DFT results

r²SCAN on HSE06 geometries predicts that the (Hf_In + Oᵢ) complex in IGZO (InGaZnO₄) in P2/m, monoclinic (Ga and Zn ordered in rows, charge +2, spin 1/2, on the In site with 6 O at a mean 2.19 Å, about Cs symmetry, nucleus: In with 6 O at 2.09 to 2.27 Å, 2.98 Å from the atom with the most spin, mean of 2 alike) has a ¹¹⁵In nuclear quadrupole coupling constant of 172 MHz and a N↑ − N↓ in the atom's Voronoi cell of 0.005 electrons.

r²SCAN+rVV10 predicts that the reaction H2 → H* + H* on a-MoO₃ surface (4.1 OH nm⁻²) representing the native oxide of molybdenum (1.46 nm² supercell) (remark: this method missed its lab check on barriers; one patch of a glass that a learned potential made) has a surface reaction barrier starting from the adsorbed state of 1.64 eV and an energy of the transition state with respect to the separated reactants of 1.52 eV.